Calculated properties

Within DFT-r2SCAN, AgAl2Se3I (Cm) is found to have a density of 4.502 g/cm³, a mean distance to the nearest neighbour of 2.443 Å, a lattice constant a of 13.34 Å, a lattice constant b of 3.908 Å, a lattice constant c of 7.528 Å and a β of the conventional cell of 98.87 °. HgSnN2 (I-42d) was studied in DFT-r2SCAN, where its density equals 8.955 g/cm³, its mean distance to the nearest neighbour equals 2.131 Å, its lattice constant a equals 5.141 Å, its lattice constant c equals 9.747 Å and its mean distance from the Hg site to its 4 nearest neighbours equals 2.324 Å. Within DFT-r2SCAN, K2PbSTe (P2_1/m) is found to have a density of 3.771 g/cm³, a mean distance to the nearest neighbour of 2.896 Å, a lattice constant a of 9.109 Å, a lattice constant b of 4.535 Å, a lattice constant c of 9.798 Å and a β of the conventional cell of 104.5 °. LaY3Te4F4 (P2/m) was studied in DFT-HSE06, where its density equals 5.422 g/cm³, its mean distance to the nearest neighbour equals 2.735 Å, its lattice constant a equals 7.275 Å, its lattice constant b equals 4.188 Å, its lattice constant c equals 10.26 Å and its β of the conventional cell equals 103.7 °. MgHgS2 (Pmmn) was studied in DFT-r2SCAN, where its density equals 6.122 g/cm³, its mean distance to the nearest neighbour equals 2.621 Å, its lattice constant a equals 3.837 Å, its lattice constant b equals 5.264 Å, its lattice constant c equals 7.762 Å and its mean distance from the Hg site to its 6 nearest neighbours equals 2.763 Å. Mg5CdS6 (C2/m) was studied in DFT-HSE06, where its density equals 3.272 g/cm³, its mean distance to the nearest neighbour equals 2.588 Å, its lattice constant a equals 6.425 Å, its lattice constant b equals 11.12 Å, its lattice constant c equals 6.423 Å and its β of the conventional cell equals 109.5 °. Al4SeS3Cl4 (P1) was studied in HSE06+D3, where its density equals 2.265 g/cm³, its mean distance to the nearest neighbour equals 2.166 Å, its lattice constant a equals 7.277 Å, its lattice constant b equals 7.524 Å, its lattice constant c equals 7.365 Å and its mean distance from S to its 3 nearest neighbours equals 2.297 Å. Within DFT-HSE06, NaAlSnPbO6 (R3) is found to have a density of 6.729 g/cm³, a mean distance to the nearest neighbour of 1.985 Å, a lattice constant a of 5.277 Å, a lattice constant c of 14.49 Å, a mean distance from Pb to its 6 nearest neighbours of 2.186 Å and a mean distance from Sn to its 6 nearest neighbours of 2.071 Å. Sn2Pb3SeTe4 (R3m) was studied in rVV10, where its density equals 7.094 g/cm³, its mean distance to the nearest neighbour equals 3.216 Å, its lattice constant a equals 4.575 Å and its mean distance from the Pb site to its 3 nearest neighbours equals 3.279 Å. ordered MgS0.25Se0.5Te0.25 (C2/m) was studied in DFT-r2SCAN, where its density equals 4.052 g/cm³, its mean distance to the nearest neighbour equals 2.693 Å, its lattice constant a equals 12.96 Å, its lattice constant b equals 3.911 Å, its lattice constant c equals 6.819 Å and its β of the conventional cell equals 100.2 °. Within DFT-r2SCAN, TiIr4Pt (F-43m) is found to have a density of 17.91 g/cm³, a mean distance to the nearest neighbour of 2.694 Å, a lattice constant a of 7.213 Å and a mean distance from the Ir site to its 6 nearest neighbours of 2.550 Å. Ba2SbBr (P4/mmm) was studied in DFT-r2SCAN, where its density equals 4.713 g/cm³, its mean distance to the nearest neighbour equals 3.411 Å, its lattice constant a equals 4.959 Å, its lattice constant c equals 6.823 Å and its mean distance from the Ba site to its 6 nearest neighbours equals 3.475 Å. Zr2Nb2CoIrSi4 (C222) was studied in DFT-r2SCAN, where its density equals 7.455 g/cm³, its mean distance to the nearest neighbour equals 2.501 Å, its lattice constant a equals 5.496 Å, its lattice constant b equals 10.82 Å, its lattice constant c equals 5.479 Å and its mean distance from the Nb site to its 8 nearest neighbours equals 2.618 Å. Within DFT-r2SCAN, Pb2Be2SSe3 (P3m1) is found to have a density of 5.815 g/cm³, a mean distance to the nearest neighbour of 2.444 Å, a lattice constant a of 3.820 Å, a lattice constant c of 15.85 Å and a mean distance from the Pb site to its 4 nearest neighbours of 2.907 Å. HfNb2TaN4 (P3m1) was studied in DFT-r2SCAN, where its density equals 11.50 g/cm³, its mean distance to the nearest neighbour equals 2.208 Å, its lattice constant a equals 2.998 Å, its lattice constant c equals 11.15 Å and its mean distance from the Ta site to its 6 nearest neighbours equals 2.202 Å. KAuO2 (C2/m) was studied in DFT-HSE06, where its density equals 6.529 g/cm³, its mean distance to the nearest neighbour equals 2.190 Å, its lattice constant a equals 7.675 Å, its lattice constant b equals 3.051 Å, its lattice constant c equals 6.839 Å and its β of the conventional cell equals 121.6 °. In experiments on KAuO2 (Pmmm), the density is 7.06 g/cm³ (X-ray powder diffraction).